First-principles data

Task: estimate the r²SCAN+D3(BJ)-ATM result for a neutral vacant selenium site (Va_{Se}) in a sheet of ordered InSe₀.₅S₀.₅ (calculated in a cell of 32 atoms) (remark: doubtful).
Answer: electron affinity 4.50 eV

Q: What does r²SCAN+D3(BJ) give for a two-dimensional crystal of Hf₃TiS₂Se₆ (space group C2, monoclinic) (1L)?
A: The electron affinity is 5.31 eV.